First-principles data

At the r2SCAN+rVV10 level, lone copper adatom on suspended monolayer 1H-MoTe₂ with one oxygen dopant replacing an Te atom of the upper face (remark: not checked against measurements) shows a penetration barrier from above, relative to the landing site of 0.76 eV and an Ea for penetration of the sheet from below, from the landing site of 0.74 eV.
According to HSE06+rVV10 on r2SCAN+rVV10 geometries, one Li atom on free-standing monolayer 1T-ZrS2 with two S vacancies, one in each face and as close as they can be (remark: not checked against measurements; the empty opening is metastable; assumes that the spin changes freely) has a ΔE‡ for passage through the sheet, relative to the landing site of 1.60 eV.